Calculated properties

r2SCAN meta-GGA gives Co2Ni2PtAl5 in P2/m a density of 7.771 g/cm³, a mean distance to the nearest neighbour of 2.470 Å, a lattice constant a of 6.489 Å, a lattice constant b of 2.855 Å, a lattice constant c of 6.520 Å and a β of the conventional cell of 90.29 °.

HISS predicts that Li1 Ni1 Y1 in Pmma, #51 has a density of states within about 0.2 eV of the Fermi level of 0.572 states/eV per atom.

DFT-LDA gives Ga1 N4 Sb3 in P3m1, #156 (remark: doubtful: it relaxed to a cell whose proportions differ from the given one's by over 8%) a formation energy of 0.33 eV/atom.

LAK gives Al2 As3 Ga3 N3 Sb1 in P31m, #157 a calculated band gap of 0.00 eV.

DFT (PBEsol) gives Bi2 F8 Fe1 in C2/m, #12 a volume of 14.4 Å³/atom.

r²SCAN+D3(BJ) predicts that C12H12S4 in P21/c has a lowest optical phonon at the zone centre (negative if imaginary) of 18.73 cm⁻¹.

DFT (PBEsol) predicts that Rh3Pb2S2 in R-3m (-0.8% biaxial strain in the (0001) plane) has a density of states within about 0.2 eV of the Fermi level of 0.508 states/eV per atom, an energy relative to the unstrained cell of 1.599 meV/atom and a mean in-plane stress, positive in tension of -1.766 GPa.

r2SCAN meta-GGA gives Cu2SO3 in P21/c a mean distance from the Cu site to its 4 nearest neighbours of 2.159 Å.

HSEsol gives Br3 Cs2 I3 Mo1 in P3̄m1, #164 ((0001)-plane biaxial strain: -2%) a magnetic moment of 0.22 μB/atom.

DFT (PBEsol) gives Ga2 Os1 in Fddd, #70 a volume of 14.1 Å³/atom.

When AlSb (F-43m) is measured, the formation enthalpy is -50.4 kJ/mol (298 K). vdW-DF2 gives aluminum antimonide (AlSb) in P6₃/mmc, #194 a formation energy of 0.04 eV/atom.

DFT-LDA predicts that Al4 N1 Sb3 in Amm2, #38 (P = 4 GPa) has a volume of 20.3 Å³/atom.

DFT (PBEsol) gives Ge1 Ru2 Sc1 Si1 in I4mm, #107 a volume of 16.0 Å³/atom.

DFT (PBEsol) gives Al2 Ca1 Ge1 Pd1 in I4mm, #107 a lowest optical phonon at the zone centre (negative if imaginary) of 125.5 cm⁻¹.

rev-vdW-DF2 predicts that O6 S2 Ti1 in P3̄m1, #164 (same cell size and shape as ZrS₂O₆) has a median energy of the optical transitions of 4.155 eV.

r2SCAN meta-GGA predicts that Hf3 N6 V1 Zr2 in P3m1, #156 ((0001)-plane biaxial strain: +2%) has a volume of 11.6 Å³/atom.

HSE06 hybrid DFT gives Ba2 Hg1 P2 in Cmc2₁, #36 a calculated smallest direct gap of 0.988 eV.

DFT (PBEsol) gives D022 niobium trialuminide (+0.75% [100]/[001] shear strain) a density of states within about 0.2 eV of the Fermi level of 0.163 states/eV per atom, a mean Fermi velocity of 2.920 10⁵ m/s, an energy relative to the unstrained cell of 0.303 meV/atom and a shear stress of 0.825 GPa.

HSE06 hybrid DFT predicts that Cd1 Mg2 Pb1 Se1 Te3 in Pm, #6 has a volume of 34.2 Å³/atom.

r2SCAN meta-GGA gives Ba2 Co1 N2 Zn1 in Pmmm, #47 a density of states within about 0.4 eV of the Fermi level of 0.236 states/eV per atom and a largest spin moment on one atom of 1.386 μB.

DFT (PBEsol) predicts that Pb4 S1 Se2 Te1 in Cmme, #67 has a formation energy of -0.46 eV/atom.

BEEF-vdW gives B1 C2 V6 in R3̄, #148 a calculated band gap of 0.00 eV.

DFT-LDA gives Cd1 Ga2 La3 Rh2 in Amm2, #38 a bulk modulus of 79 GPa.

DFT (PBEsol) predicts that C2 K1 O6 Tl1 in R3̄, #148 (remark: doubtful) has a hole mass (harmonic mean over directions) of 3.295 m_e.